Computed values

| Crystal | Space group | Method | net spin moment [μB/atom] |
|---|---|---|---|
| Sr2LuSbO6 | Fm-3m | r2SCANh | 0.00 |
| CeCo3Al6 | Pmma | DFT-r2SCAN | 0.12 |
| La3W2N7 | I4/mmm | DFT-PBE | 0.00 |
| NbVCl4F2 | C2/m | r2SCAN+U | 0.00 |
| ScZrGe2 | Pmc21 | DFT-r2SCAN | 0.00 |
| RaCu2S2 | Fmmm | DFT-r2SCAN | 0.00 |
| Cs2Cd3Nb2S9 | P1 | DFT-r2SCAN | 0.00 |
| Rb2Pd3S4 | P6222 | HSEsol | 0.00 |
| Li2SiN2 | P-3m1 | DFT-HSE06 | 0.00 |
| SrGaSi | P-6m2 | DFT-r2SCAN | 0.00 |
| MnVO3 | I41/amd | r2SCAN+U | 1.20 |
| YPt3 | P63/mmc | DFT-PBE | 0.00 |
| NaZrAsS | R3m | DFT-HSE06 | 0.00 |
| Bi2Ge7Te10 | Cm | r2SCAN+rVV10 | 0.00 |
| NaBa2ReO6 | Fm-3m | r2SCAN+rVV10 | 0.00 |
| KH4F5 | P422 | r2SCAN+rVV10 | 0.00 |